Compound, Space group, Case, Functional, Remark, Result
Co2Ni3Si10, Immm, -1% biaxial strain in the (001) plane, PET-OMat-S (machine-learned potential), -, volume 12.9 Å³ per atom
Sn₃C₂Ge, P6₃mc, -, PET-OMat-S (machine-learned potential), -, lowest optical phonon at the zone centre (negative if imaginary) 32.21 cm⁻¹
L1₀-ordered AuAg, -, -, PET-OMat-S (machine-learned potential), -, volume 17.8 Å³ per atom
BAl₅N₅As, P3m1, -, PET-MAD-S 1.6 (machine-learned potential), doubtful: it includes the strain energy of another functional's geometry, formation energy -1.04 eV per atom
InNi₂Ag, F-43m, -, GGA-PBEsol, -, density 9.899 g/cm³; mean distance to the nearest neighbour 2.646 Å; lattice constant a 6.111 Å; mean distance from the Ni site to its 8 nearest neighbours 2.646 Å
bcc V, -, -, MS2, -, density of states within about 0.2 eV of the Fermi level 1.709 states/eV per atom; mean Fermi velocity 4.045 10⁵ m/s
GaIn₇As₆Sb₂, Pm, "(100) biaxial strain, ε = +1.6%", GGA-PBEsol, -, "energy relative to the unstrained cell 4.382 meV/atom; mean in-plane stress, positive in tension 1.481 GPa"
NbW₃, Cmmm, -, WC, -, density of states within about 0.2 eV of the Fermi level 0.400 states/eV per atom; mean Fermi velocity 7.444 10⁵ m/s